{"compound": "CoCl3 (cobalt trichloride)", "space_group": "No. 12", "method": "r2SCAN+rVV10", "shortest Co nearest-neighbor distance [Å]": 2.235}